DFT results

Compound  Space group  System  Theory  Remark  Result
GeIn2Te4  R-3m  sheet, 2 layers  rev-vdW-DF2  -  density of states within about 0.2 eV of the Fermi level 0.278 states/eV per atom
monoclinic barium lanthanum tantalum oxide Ba2LaTaO6  C2/m  (010) face, 6.1 Å thick film  HSE06@PBE  -  calculated band gap 3.65 eV
trigonal indium gallium aluminum nitride In2GaAlN4  P3m1  (11-20) face, 8.4 Å thick film  DFT-PBE  -  surface energy 1.24 J/m²
hcp aluminum  -  -  revPBE+D3(BJ)  -  density of states within about 0.2 eV of the Fermi level 0.397 states/eV per atom; mean Fermi velocity 14.77 10⁵ m/s
trigonal gallium aluminum nitride GaAl5N6  P31m  substitutional O on the N site (site 3 of 3), dopant: O, 16.7%  DFT (LDA)  doubtful  net spin moment of the cell 0.000 μB; largest spin moment on one atom 0.000 μB
hexagonal close-packed rhodium  -  (0001) face, 6.6 Å thick film  DFT-PBE  -  mean distance to the nearest neighbour 2.675 Å; distance between the film's outermost nuclei 4.327 Å; shortest distance between two atoms 2.675 Å
Hf3TiSe8  C2/m  sheet, 1 layer  PBE+D3(BJ)  -  formation energy -1.15 eV per atom
CuAl2-type CrSb2  I4/mcm  (101) surface, 10.8 Å film  DFT-PBE  -  density of states within about 0.2 eV of the Fermi level 0.768 states/eV per atom; spin polarisation near the Fermi level 7.39 %; largest spin moment on one atom 2.875 μB